Simulation summary

r²SCAN run on Mn-Rh compound Mn8Rh (space group I4/mmm, No. 139), (210) surface plane finished: surface energy γ = 2.0 J m⁻²
r²SCAN run on CaY2Te4 (space group P2/m), (110) surface finished: surface energy γ = 0.5 J m⁻²
r²SCAN run on La4SiO2 (space group Cmcm, No. 63), (010) surface plane finished: surface energy γ = 0.6 J m⁻²
r2SCAN+rVV10 run on Cu2HgSiTeS3 (space group Cm, No. 8), (11-1) surface plane (remark: may be polar) finished: surface energy γ = 0.6 J m⁻²
r2SCAN+rVV10 run on ordered GaAs0.75P0.25 (space group P-43m, No. 215), (110) surface plane finished: surface energy γ = 0.9 J m⁻²
r2SCAN+rVV10 run on SrPt5 (space group P6/mmm), (10-10) surface finished: surface energy γ = 1.9 J m⁻²
r2SCAN+rVV10 run on actinium vanadium oxide (AcVO4) (space group P2_1/c, No. 14), (100) surface plane finished: surface energy γ = 0.8 J m⁻²
r²SCAN run on V2WO6 (space group P42/mnm), (210) surface finished: surface energy γ = 1.2 J m⁻²
r2SCAN+rVV10 run on ordered Ga0.5Al0.5N (space group Pna2_1, No. 33), (320) surface plane finished: surface energy γ = 2.5 J m⁻²
r²SCAN run on Ca3SiN3 (space group R-3, No. 148), (3-2-12) surface plane finished: surface energy γ = 0.9 J m⁻²
r²SCAN run on zirconium cobalt nitride (Zr6Co2N) (space group P2_1/c, No. 14), (10-2) surface plane, NM calculation finished: surface energy γ = 1.9 J m⁻²
r2SCAN+U run on NiNb2O6 (space group P42/mnm), (110) surface finished: surface energy γ = 1.0 J m⁻²
r2SCAN+rVV10 run on magnesium indium sulfide (Mg3In2S6) (space group R3, No. 146), (10-10) surface plane finished: surface energy γ = 0.7 J m⁻²
r2SCAN+rVV10 run on cesium rubidium silver phosphide (Cs2RbAg3P2) (space group R-3m, No. 166), (0001) surface plane finished: surface energy γ = 0.3 J m⁻²
r2SCAN+rVV10 run on Bi3Te2Se2 (space group C2/m, No. 12), (40-1) surface plane finished: surface energy γ = 0.3 J m⁻²
r²SCAN run on Cd2SiS4 (space group I-4), (100) surface finished: surface energy γ = 0.8 J m⁻²